At the PBE level, InGaSb2 [C222] shows a formation enthalpy of 0.03 eV atom⁻¹. According to r²SCAN+rVV10, a two-dimensional structure of Hf3SnSe8 [P-3m1] (1 layer) has a formation enthalpy of -1.16 eV atom⁻¹. According to PBE, Si2CGe [Pmn21] (remark: doubtful: it includes the strain energy of another functional's geometry) has a formation enthalpy of 0.19 eV atom⁻¹. According to PBE, ReSTe [P63mc] (remark: doubtful: it includes the strain energy of another functional's geometry) has a formation enthalpy of 0.00 eV atom⁻¹. According to r²SCAN+D3(BJ), Hf2GeSiO8 [I-4] has a formation enthalpy of -3.15 eV atom⁻¹. At the PET-OMAD-S (machine-learned potential) level, AuTlI4 [P21/c] (remark: doubtful: it includes the strain energy of another functional's geometry) shows a formation enthalpy of -0.36 eV atom⁻¹. At the LDA level, TiV2W3N6 [Imm2] (remark: doubtful: it includes the strain energy of another functional's geometry) shows a formation enthalpy of -1.26 eV atom⁻¹. According to LAK, Ti2WSi5Ge [C2] (remark: doubtful: it includes the strain energy of another functional's geometry) has a formation enthalpy of -0.30 eV atom⁻¹.